DFT results

With r2SCAN+rVV10, we obtain for a short-circuited SrRuO₃/BaTiO₃/SrRuO₃ (001) capacitor with a tetragonal P4mm film and RuO₂-terminated electrodes (17 cation planes thick, ending in BaO, cubic perovskite SrRuO3 strained to fit the film, abrupt single-domain model, planes counted from the interface that the polarization points away from) (remark: not checked against measurements) an out-of-plane polar cation-anion offset in cation plane 7 of 0.07 Å, an out-of-plane polar cation-anion offset in cation plane 8 of 0.08 Å, an out-of-plane polar cation-anion offset in cation plane 9 of 0.07 Å, an out-of-plane polar cation-anion offset in cation plane 10 of 0.08 Å, an out-of-plane polar cation-anion offset in cation plane 11 of 0.06 Å and an out-of-plane polar cation-anion offset in cation plane 12 of 0.09 Å. With r2SCAN+rVV10, we obtain for a zero-bias junction of w-Al₀.₆₇Sc₀.₃₃N(0001) with Ti-terminated TiN(111) on both sides (8 cation planes thick, ordered alloy with zigzag chains of the rarer cation, rock-salt TiN strained to fit the film, single domain, with 1/3 N added for each outermost cation at its top interface, polarized away from the top interface, planes counted from the interface that the polarization points away from) (remark: not checked against measurements; the electrode is strained by up to 5.6%; an interface reacted) an out-of-plane polar cation-anion offset in cation plane 7 of 0.55 Å and an out-of-plane polar cation-anion offset in cation plane 8 of 0.59 Å. Calculations on a shorted capacitor of wurtzite Al0.75Y0.25N (0001) between N-ended NbN(111) electrodes (8 cation planes thick, ordered alloy with zigzag chains of the rarer cation, rock-salt NbN strained to fit the film, abrupt single-domain model, planes counted from the interface that the polarization points away from) with r2SCAN+rVV10 (remark: not checked against measurements; the electrode is strained by up to 7.4%; an electrode reconstructed) yield an out-of-plane polar cation-anion offset in cation plane 7 of 0.55 Å and an out-of-plane polar cation-anion offset in cation plane 8 of 0.57 Å. Calculations on a wurtzite AlN(0001) thin-film capacitor with its top and bottom W(110) electrodes shorted together (8 cation planes thick, bcc W strained to fit the film, abrupt single-domain model, polarized from bottom to top, with one N moved from the film's outermost layer into the electrode at the top interface, one per 42 Å², neutral cell, planes counted from the interface that the polarization points away from) with r2SCAN+rVV10 (remark: not checked against measurements) yield an out-of-plane polar cation-anion offset in cation plane 7 of 0.58 Å. With r2SCAN+rVV10, we obtain for a short-circuited SrRuO₃/PbTiO₃/SrRuO₃ (001) capacitor with a tetragonal P4mm film and RuO₂-terminated electrodes (17 cation planes thick, ending in PbO, cubic perovskite SrRuO3 strained to fit the film, abrupt single-domain model, with Sr in place of all the outermost cations at its top interface, polarized toward the top interface, planes counted from the interface that the polarization points away from) (remark: not checked against measurements) an out-of-plane polar cation-anion offset in cation plane 7 of 0.23 Å, an out-of-plane polar cation-anion offset in cation plane 8 of 0.19 Å, an out-of-plane polar cation-anion offset in cation plane 9 of 0.23 Å, an out-of-plane polar cation-anion offset in cation plane 10 of 0.19 Å, an out-of-plane polar cation-anion offset in cation plane 11 of 0.23 Å and an out-of-plane polar cation-anion offset in cation plane 12 of 0.19 Å. With r2SCAN+rVV10, we obtain for a shorted capacitor of wurtzite Al0.75Sc0.25N (0001) between C-ended TaC(111) electrodes (8 cation planes thick, ordered alloy with zigzag chains of the rarer cation, rock-salt TaC strained to fit the film, abrupt single-domain model, planes counted from the interface that the polarization points away from) (remark: not checked against measurements) an out-of-plane polar cation-anion offset in cation plane 7 of 0.56 Å and an out-of-plane polar cation-anion offset in cation plane 8 of 0.57 Å. Calculations on a shorted capacitor of tetragonal (P4mm) BaTiO3 (001) between Rh(001) electrodes (17 cation planes thick, ending in TiO2, fcc Rh strained to fit the film, abrupt single-domain model, planes counted from the interface that the polarization points away from) with r2SCAN+rVV10 (remark: not checked against measurements) yield an out-of-plane polar cation-anion offset in cation plane 7 of 0.11 Å, an out-of-plane polar cation-anion offset in cation plane 8 of 0.09 Å, an out-of-plane polar cation-anion offset in cation plane 9 of 0.11 Å, an out-of-plane polar cation-anion offset in cation plane 10 of 0.09 Å, an out-of-plane polar cation-anion offset in cation plane 11 of 0.10 Å and an out-of-plane polar cation-anion offset in cation plane 12 of 0.08 Å. Calculations on the Ir(001)/P4mm-BaTiO₃(001)/Ir(001) junction in short circuit (17 cation planes thick, ending in BaO, fcc Ir strained to fit the film, abrupt single-domain model, planes counted from the interface that the polarization points away from) with r2SCAN+rVV10 (remark: not checked against measurements) yield an out-of-plane polar cation-anion offset in cation plane 7 of 0.18 Å, an out-of-plane polar cation-anion offset in cation plane 8 of 0.18 Å, an out-of-plane polar cation-anion offset in cation plane 9 of 0.17 Å, an out-of-plane polar cation-anion offset in cation plane 10 of 0.18 Å, an out-of-plane polar cation-anion offset in cation plane 11 of 0.18 Å and an out-of-plane polar cation-anion offset in cation plane 12 of 0.18 Å. With r2SCAN+rVV10, we obtain for a short-circuited SrIrO₃/BaTiO₃/SrIrO₃ (001) capacitor with a tetragonal P4mm film and IrO₂-terminated electrodes (17 cation planes thick, ending in BaO, cubic perovskite SrIrO3 strained to fit the film, abrupt single-domain model, planes counted from the interface that the polarization points away from) (remark: not checked against measurements) an out-of-plane polar cation-anion offset in cation plane 7 of 0.05 Å, an out-of-plane polar cation-anion offset in cation plane 8 of 0.07 Å, an out-of-plane polar cation-anion offset in cation plane 9 of 0.05 Å, an out-of-plane polar cation-anion offset in cation plane 10 of 0.07 Å, an out-of-plane polar cation-anion offset in cation plane 11 of 0.05 Å and an out-of-plane polar cation-anion offset in cation plane 12 of 0.07 Å. With r2SCAN+rVV10, we obtain for a wurtzite AlN(0001) thin-film capacitor with its top and bottom Pt(111) electrodes shorted together (8 cation monolayers numbered in the direction of the polarization, single-domain state, abrupt contacts to face-centred cubic Pt strained onto the film) (remark: not checked against measurements; an electrode reconstructed) an out-of-plane polar cation-anion offset in cation plane 7 of 0.59 Å and an out-of-plane polar cation-anion offset in cation plane 8 of 0.63 Å. With r2SCAN+rVV10, we obtain for a short-circuited SrNbO₃/PbZr₀.₅Ti₀.₅O₃/SrNbO₃ (001) capacitor with a tetragonal P4mm film and NbO₂-terminated electrodes (17 cation planes thick, ending in PbO, ordered alloy, cubic perovskite SrNbO3 strained to fit the film, abrupt single-domain model, planes counted from the interface that the polarization points away from) (remark: not checked against measurements) an out-of-plane polar cation-anion offset in cation plane 7 of 0.47 Å, an out-of-plane polar cation-anion offset in cation plane 8 of 0.35 Å, an out-of-plane polar cation-anion offset in cation plane 9 of 0.46 Å, an out-of-plane polar cation-anion offset in cation plane 10 of 0.34 Å, an out-of-plane polar cation-anion offset in cation plane 11 of 0.45 Å and an out-of-plane polar cation-anion offset in cation plane 12 of 0.32 Å. With r2SCAN+rVV10, we obtain for the Al(001)/P4mm-PbZr₀.₅Ti₀.₅O₃(001)/Al(001) junction in short circuit (17 cation planes thick, ending in (Zr,Ti)O2, ordered alloy, fcc Al strained to fit the film, abrupt single-domain model, planes counted from the interface that the polarization points away from) (remark: not checked against measurements) an out-of-plane polar cation-anion offset in cation plane 7 of 0.38 Å, an out-of-plane polar cation-anion offset in cation plane 8 of 0.52 Å, an out-of-plane polar cation-anion offset in cation plane 9 of 0.39 Å, an out-of-plane polar cation-anion offset in cation plane 10 of 0.52 Å, an out-of-plane polar cation-anion offset in cation plane 11 of 0.39 Å and an out-of-plane polar cation-anion offset in cation plane 12 of 0.52 Å. With r2SCAN+rVV10, we obtain for the Pt(001)/P4mm-BaTiO₃(001)/Pt(001) junction in short circuit (17 cation planes thick, ending in BaO, at -1% biaxial strain, fcc Pt strained to fit the film, abrupt single-domain model, planes counted from the interface that the polarization points away from) (remark: not checked against measurements) an out-of-plane polar cation-anion offset in cation plane 7 of 0.18 Å, an out-of-plane polar cation-anion offset in cation plane 8 of 0.18 Å, an out-of-plane polar cation-anion offset in cation plane 9 of 0.18 Å, an out-of-plane polar cation-anion offset in cation plane 10 of 0.18 Å, an out-of-plane polar cation-anion offset in cation plane 11 of 0.18 Å and an out-of-plane polar cation-anion offset in cation plane 12 of 0.18 Å. Calculations on t-PbTiO₃(001) (space group P4mm) between Ir-terminated IrAl(001) electrodes in short circuit (17 cation-containing layers counted from one interface to the other in the polarization direction, PbO facing the electrodes, IrAl of CsCl type strained into registry with the film, atomically abrupt, monodomain) with r2SCAN+rVV10 (remark: not checked against measurements; the electrode is strained by up to 8.3%) yield an out-of-plane polar cation-anion offset in cation plane 7 of 0.48 Å, an out-of-plane polar cation-anion offset in cation plane 8 of 0.34 Å, an out-of-plane polar cation-anion offset in cation plane 9 of 0.48 Å, an out-of-plane polar cation-anion offset in cation plane 10 of 0.34 Å, an out-of-plane polar cation-anion offset in cation plane 11 of 0.48 Å and an out-of-plane polar cation-anion offset in cation plane 12 of 0.34 Å. Calculations on a zero-bias junction of w-AlN(0001) with Al-terminated NiAl(001) on both sides (8 cation monolayers, CsCl-structured NiAl epitaxially strained to the film, atomically sharp interfaces, single domain, layers counted from the interface P points away from) with r2SCAN+rVV10 (remark: not checked against measurements; the electrode is strained by up to 6.0%) yield an out-of-plane polar cation-anion offset in cation plane 7 of 0.60 Å and an out-of-plane polar cation-anion offset in cation plane 8 of 0.63 Å. With r2SCAN+rVV10, we obtain for a wurtzite GaN(0001) thin-film capacitor with its top and bottom Pd(111) electrodes shorted together (8 cation monolayers numbered in the direction of the polarization, single-domain state, abrupt contacts to face-centred cubic Pd strained onto the film) (remark: not checked against measurements) an out-of-plane polar cation-anion offset in cation plane 7 of 0.64 Å and an out-of-plane polar cation-anion offset in cation plane 8 of 0.69 Å. With r2SCAN+rVV10, we obtain for a zero-bias junction of w-Ga₀.₆₇Sc₀.₃₃N(0001) with Ta-terminated TaN(111) on both sides (8 cation planes thick, ordered alloy with zigzag chains of the rarer cation, rock-salt TaN strained to fit the film, single domain, planes counted from the interface that the polarization points away from) (remark: not checked against measurements; the electrode is strained by up to 6.5%; an interface reacted) an out-of-plane polar cation-anion offset in cation plane 7 of 0.57 Å and an out-of-plane polar cation-anion offset in cation plane 8 of -1.67 Å. Calculations on a capacitor stack at 0 V (film: wurtzite AlN (0001), both electrodes: W-terminated WN (0001)) (8 cation monolayers, NiAs-structured WN epitaxially strained to the film, atomically sharp interfaces, single domain, layers counted from the interface P points away from) with r2SCAN+rVV10 (remark: not checked against measurements) yield an out-of-plane polar cation-anion offset in cation plane 7 of 0.60 Å and an out-of-plane polar cation-anion offset in cation plane 8 of 0.64 Å. Calculations on a shorted capacitor of tetragonal (P4mm) PbTiO3 (001) between Ru-ended RuAl(001) electrodes (17 cation planes thick, ending in TiO2, CsCl-type RuAl strained to fit the film, abrupt single-domain model, planes counted from the interface that the polarization points away from) with r2SCAN+rVV10 (remark: not checked against measurements; the electrode is strained by up to 8.0%) yield an out-of-plane polar cation-anion offset in cation plane 7 of 0.29 Å, an out-of-plane polar cation-anion offset in cation plane 8 of 0.38 Å, an out-of-plane polar cation-anion offset in cation plane 9 of 0.29 Å, an out-of-plane polar cation-anion offset in cation plane 10 of 0.37 Å, an out-of-plane polar cation-anion offset in cation plane 11 of 0.29 Å and an out-of-plane polar cation-anion offset in cation plane 12 of 0.37 Å. Calculations on a shorted capacitor of wurtzite AlN (0001) between Ru(0001) electrodes (12 cation planes thick, hcp Ru strained to fit the film, abrupt single-domain model, planes counted from the interface that the polarization points away from) with r2SCAN+rVV10 (remark: not checked against measurements) yield an out-of-plane polar cation-anion offset in cation plane 7 of 0.59 Å, an out-of-plane polar cation-anion offset in cation plane 8 of 0.59 Å, an out-of-plane polar cation-anion offset in cation plane 9 of 0.59 Å, an out-of-plane polar cation-anion offset in cation plane 10 of 0.59 Å, an out-of-plane polar cation-anion offset in cation plane 11 of 0.59 Å and an out-of-plane polar cation-anion offset in cation plane 12 of 0.63 Å. Calculations on a short-circuited SrRuO₃/KNbO₃/SrRuO₃ (001) capacitor with a tetragonal P4mm film and SrO-terminated electrodes (17 cation planes thick, ending in NbO2, cubic perovskite SrRuO3 strained to fit the film, abrupt single-domain model, planes counted from the interface that the polarization points away from) with r2SCAN+rVV10 (remark: not checked against measurements) yield an out-of-plane polar cation-anion offset in cation plane 7 of 0.12 Å, an out-of-plane polar cation-anion offset in cation plane 8 of 0.07 Å, an out-of-plane polar cation-anion offset in cation plane 9 of 0.11 Å, an out-of-plane polar cation-anion offset in cation plane 10 of 0.07 Å, an out-of-plane polar cation-anion offset in cation plane 11 of 0.11 Å and an out-of-plane polar cation-anion offset in cation plane 12 of 0.06 Å. Calculations on a shorted capacitor of wurtzite GaN (0001) between Ir(111) electrodes (8 cation planes thick, fcc Ir strained to fit the film, abrupt single-domain model, planes counted from the interface that the polarization points away from) with r2SCAN+rVV10 (remark: not checked against measurements) yield an out-of-plane polar cation-anion offset in cation plane 7 of 0.64 Å and an out-of-plane polar cation-anion offset in cation plane 8 of 0.70 Å. With r2SCAN+rVV10, we obtain for a zero-bias junction of w-Al₀.₆₇Sc₀.₃₃N(0001) with Ru-terminated RuAl(001) on both sides (8 cation planes thick, ordered alloy with zigzag chains of the rarer cation, CsCl-type RuAl strained to fit the film, abrupt single-domain model, planes counted from the interface that the polarization points away from) (remark: not checked against measurements; the electrode is strained by up to 5.5%) an out-of-plane polar cation-anion offset in cation plane 7 of 0.47 Å and an out-of-plane polar cation-anion offset in cation plane 8 of 0.48 Å. Calculations on a wurtzite Al₀.₆₇Sc₀.₃₃N(0001) thin-film capacitor with its top and bottom Al(111) electrodes shorted together (8 cation planes thick, ordered alloy with zigzag chains of the rarer cation, fcc Al strained to fit the film, abrupt single-domain model, with 1/3 F added for each outermost cation at its top interface, polarized away from the top interface, planes counted from the interface that the polarization points away from) with r2SCAN+rVV10 (remark: not checked against measurements; an electrode reconstructed) yield an out-of-plane polar cation-anion offset in cation plane 7 of 0.47 Å and an out-of-plane polar cation-anion offset in cation plane 8 of 0.52 Å. Calculations on the short-circuited Zr/wz-AlN/Zr heterostructure with all layers (0001)-oriented (8 cation planes thick, hcp Zr strained to fit the film, single domain, planes counted from the interface that the polarization points away from) with r2SCAN+rVV10 (remark: not checked against measurements; an electrode reconstructed; an interface reacted) yield an out-of-plane polar cation-anion offset in cation plane 7 of 0.60 Å and an out-of-plane polar cation-anion offset in cation plane 8 of 0.62 Å. Calculations on a wurtzite ZnO(0001) thin-film capacitor with its top and bottom Al(111) electrodes shorted together (8 cation planes thick, fcc Al strained to fit the film, single domain, planes counted from the interface that the polarization points away from) with r2SCAN+rVV10 (remark: not checked against measurements; an electrode reconstructed; an interface reacted) yield an out-of-plane polar cation-anion offset in cation plane 7 of 0.68 Å and an out-of-plane polar cation-anion offset in cation plane 8 of -2.89 Å. Calculations on a capacitor stack at 0 V (film: wurtzite Al₀.₆₇Sc₀.₃₃N (0001), both electrodes: B-terminated TiB₂ (0001)) (8 cation planes thick, ordered alloy with zigzag chains of the rarer cation, AlB2-type TiB2 strained to fit the film, abrupt single-domain model, planes counted from the interface that the polarization points away from) with r2SCAN+rVV10 (remark: not checked against measurements; the electrode is strained by up to 6.8%; an electrode reconstructed) yield an out-of-plane polar cation-anion offset in cation plane 7 of 0.54 Å and an out-of-plane polar cation-anion offset in cation plane 8 of 0.60 Å. With r2SCAN+rVV10, we obtain for the short-circuited Hf/wz-Al₀.₆₇Sc₀.₃₃N/Hf heterostructure with all layers (0001)-oriented (8 cation planes thick, ordered alloy with zigzag chains of the rarer cation, hcp Hf strained to fit the film, single domain, planes counted from the interface that the polarization points away from) (remark: not checked against measurements; an interface reacted) an out-of-plane polar cation-anion offset in cation plane 7 of 0.53 Å and an out-of-plane polar cation-anion offset in cation plane 8 of -0.82 Å. Calculations on a zero-bias junction of w-AlN(0001) with Ti-terminated TiN(111) on both sides (12 cation layers thick, TiN (NaCl structure) strained to the film's in-plane lattice, single-domain state, abrupt interfaces, layer 1 on the negative bound-charge side) with r2SCAN+rVV10 (remark: not checked against measurements) yield an out-of-plane polar cation-anion offset in cation plane 7 of 0.59 Å, an out-of-plane polar cation-anion offset in cation plane 8 of 0.59 Å, an out-of-plane polar cation-anion offset in cation plane 9 of 0.59 Å, an out-of-plane polar cation-anion offset in cation plane 10 of 0.59 Å, an out-of-plane polar cation-anion offset in cation plane 11 of 0.59 Å and an out-of-plane polar cation-anion offset in cation plane 12 of 0.63 Å. Calculations on a wurtzite Al₀.₆₇Sc₀.₃₃N(0001) thin-film capacitor with its top and bottom Pt(111) electrodes shorted together (8 cation planes thick, ordered alloy with zigzag chains of the rarer cation, fcc Pt strained to fit the film, abrupt single-domain model, with Al in place of all the outermost cations at its top interface, polarized toward the top interface, planes counted from the interface that the polarization points away from) with r2SCAN+rVV10 (remark: not checked against measurements) yield an out-of-plane polar cation-anion offset in cation plane 7 of 0.51 Å and an out-of-plane polar cation-anion offset in cation plane 8 of 0.53 Å. Calculations on the Ir(001)/P4mm-PbTiO₃(001)/Ir(001) junction in short circuit (17 cation planes thick, ending in TiO2, fcc Ir strained to fit the film, abrupt single-domain model, planes counted from the interface that the polarization points away from) with r2SCAN+rVV10 (remark: not checked against measurements) yield an out-of-plane polar cation-anion offset in cation plane 7 of 0.28 Å, an out-of-plane polar cation-anion offset in cation plane 8 of 0.37 Å, an out-of-plane polar cation-anion offset in cation plane 9 of 0.28 Å, an out-of-plane polar cation-anion offset in cation plane 10 of 0.37 Å, an out-of-plane polar cation-anion offset in cation plane 11 of 0.28 Å and an out-of-plane polar cation-anion offset in cation plane 12 of 0.37 Å. With r2SCAN+rVV10, we obtain for a shorted capacitor of wurtzite Al0.67Sc0.33N (0001) between Ta-ended TaC(111) electrodes (8 cation planes thick, ordered alloy with zigzag chains of the rarer cation, rock-salt TaC strained to fit the film, abrupt single-domain model, planes counted from the interface that the polarization points away from) (remark: not checked against measurements) an out-of-plane polar cation-anion offset in cation plane 7 of 0.44 Å and an out-of-plane polar cation-anion offset in cation plane 8 of 0.41 Å.